Calculated properties

HSE06 (relaxed in HSE06) + transition-state theory with r2SCAN prefactors gives H_i defect in amorphous Sn-Zn oxide, cation ratio Sn:Zn = 1:2 (simulation cell of 154 atoms, sample ID 1) (remark: a learned potential made the glass; the activation energy is too high, to judge by measurements on In-Ga-Zn oxides) an activation energy for defect diffusion (charge +1, 100–400 °C) of 1.15 eV and a log10 of the Arrhenius prefactor of the diffusivity in cm²/s for charge +1 between 100 and 400 °C of -2.9.